Simulation summary

When a surface Hf atom (bonded to 7 O; 1.5 Å below the adsorbate-free surface's top heavy atom) beside intact adsorbed SF6 on hydroxylated monoclinic HfO$_{2}$ ($\bar{1}$11) facet with 2.3 terminal OH and 2.3 μ-OH groups per nm² (at a coverage of 0.76/nm²) is calculated with r2SCAN ΔSCF on r2SCAN+rVV10 geometries (remark: its lab check passed, but had no case like this; less sure for a transition metal in a compound), the Hf 4f7/2 BE shift from the substrate signal is 0.32 eV, the initial-state Hf 4f7/2 chemical shift referenced to the substrate signal is 0.18 eV and the Hf 4f7/2 final-state shift vs. the substrate line is 0.14 eV.

When a Hf atom (in C3H10HfNO2; bonded to 2 O and N, and to 2 O of the surface) of the adsorbed product of the step O-Hf(NEtMe)2(OH)* + H2O → O-Hf(NEtMe)(OH)2* + HNEtMe (earlier: Hf(NEtMe)4 binds at O-H and loses NEtMe as HNEtMe, then H2O replaces the grafted group's NEtMe with OH, releasing HNEtMe) on (101)-oriented α-cristobalite SiO$_{2}$ with a single-silanol surface concentration of 4.9 × 10¹⁴ cm⁻² (at a coverage of 0.61/nm²) is calculated with r2SCAN ΔSCF on r2SCAN+rVV10 geometries (remark: not checked against measurements; the product may have lower forms; less sure for a transition metal in a compound), the ΔBE(Hf 4f7/2) vs. Hf bonded to 4 N in Hf(NEtMe)4(g) is 2.03 eV, the initial-state part of the Hf 4f7/2 shift (relative to Hf bonded to 4 N in gaseous Hf(NEtMe)4) is 2.01 eV and the final-state (screening) part of the Hf 4f7/2 shift (relative to Hf bonded to 4 N in gaseous Hf(NEtMe)4) is 0.02 eV.